ordered PtS0.5Se1.5 in Pm, no. 6, two-dimensional (2D) nanosheet, 2 ML by r2SCAN+rVV10 (remark: doubtful) -> electron affinity 5.01 eV
ordered W0.5Mo0.5N in P6_3/mmc, no. 194 by PBE -> density of states within about 0.2 eV of the Fermi energy 0.357 states/eV per atom
Al4TiLa in P6/mmm, no. 191, (11-20) slab, 4.5 Å thin film by PBE (remark: doubtful: it includes the strain energy of another functional's geometry) -> γ_surf 1.18 J/m^2
NaAuTe in P63/mmc, (11-20) surface, 9.4 Å film by PBE+D4 -> ionisation energy 5.10 eV
PdNiGe in P4/nmm, (001) surface, 18.9 Å film by WC -> density of states within about 0.2 eV of the Fermi energy 0.186 states/eV per atom
ordered In0.75Al0.25N in Cm, no. 8, point defect Si_N (site 3 of 4), on 1 of 16 sublattice sites by PBEsol -> unit-cell edge length a 12.90 Å, length of lattice vector b 3.425 Å, c-axis length 6.029 Å, mean dopant–neighbour distance over the 4 closest atoms 2.414 Å, ΔV_atom/V_atom 4.112 %
Na4H3F in P4/mmm, no. 123, (110) slab, 11.8 Å thin film by WC (remark: doubtful: it includes the strain energy of another functional's geometry) -> γ_surf 0.22 J/m^2
rock-salt LaSe, point defect V_La⁰, supercell of 32 atoms, under selenium-rich conditions by r2SCAN -> energy of formation -2.55 eV
ordered In0.5Ga0.5Te, point defect Ge_Ga in a sheet, Ge doping level: 11.1% by r2SCAN (remark: doubtful) -> net μ_spin per cell 0.500 μB, maximum site-projected spin moment 0.060 μB
Zr2CS MAX phase in P63/mmc, (11-20) surface, 5.1 Å film by SevenNet-l3i5 (machine-learned potential) -> γ_surf 1.71 J/m^2
γ-TiCu in P4/nmm, (100) surface, 9.4 Å film by PBE -> density of states within about 0.2 eV of the Fermi energy 0.868 states/eV per atom
Ga2InSe3 in P3m1, no. 156, point defect S_Se (site 4 of 6), on 1 of 18 sublattice sites by PBE+D3 -> calculated widest DOS gap near the Fermi level E_F 0.483 eV, calculated E_gap (HOMO-LUMO) 0.483 eV
ordered WS1.5Se0.5 in Pmc2_1, no. 26, two-dimensional (2D) nanosheet, 1-layer-thick film by optB88-vdW (remark: doubtful) -> electron affinity 4.12 eV
WSiGe in P3_212, no. 153, (0001) slab, 8.9 Å thin film by LDA -> WF 4.59 eV
MoZrS4 in P-6m2, no. 187, point defect Zr_Mo⁰, vs. pure elements, 24 atoms/cell by PET-OMAD-S (machine-learned potential) (remark: doubtful: it includes the strain energy of another functional's geometry) -> energy of formation -1.49 eV
Al4CuRu in P4/mmm, no. 123, (101) slab, 13.4 Å thin film by PBEsol (remark: doubtful) -> density of states within about 0.2 eV of the Fermi energy 0.426 states/eV per atom
ZnSnPAs in Pmm2 by PBE -> unit-cell edge length a 4.120 Å, length of lattice vector b 4.128 Å, c-axis length 5.796 Å
β-ZrSi in Cmcm, (010) surface, 14.9 Å film by PBEsol (remark: doubtful: it includes the strain energy of another functional's geometry) -> γ_surf 2.22 J/m^2
InAs, point defect V_As⁰, supercell size: 32 atoms by r2SCAN (remark: doubtful) -> net μ_spin per cell 0.331 μB, maximum site-projected spin moment 0.022 μB
B20 AlPt, point defect Ga_Al, Ga doping level: 6.25% by PBE -> unit-cell edge length a 4.919 Å, mean dopant–neighbour distance over the 7 closest atoms 2.652 Å, ΔV_atom/V_atom 0.157 %
ordered In0.2Al0.8P0.6As0.4 in Cm, no. 8, point defect Se_P (next to 4 Al), on 1 of 9 sublattice sites by PBE -> unit-cell edge length a 6.989 Å, length of lattice vector b 4.042 Å, c-axis length 16.57 Å, mean dopant–neighbour distance over the 4 closest atoms 2.585 Å, ΔV_atom/V_atom 1.089 %
Zn2SiO4 in I-42d, no. 122, point defect V_Zn⁰, supercell size: 28 atoms by PBEsol -> net μ_spin per cell 2 μB, maximum site-projected spin moment 0.197 μB
InSb, point defect In_Sb⁰, supercell of 32 atoms, under antimony-rich conditions by PET-OMat-S (machine-learned potential) -> energy of formation 1.46 eV
ordered Hg0.5Zn0.5S0.5Se0.5 in P3m1, no. 156, point defect Cu_Zn, on 1 of 9 sublattice sites by r2SCAN -> unit-cell edge length a 4.070 Å, c-axis length 6.746 Å, mean dopant–neighbour distance over the 4 closest atoms 2.391 Å, ΔV_atom/V_atom -0.728 %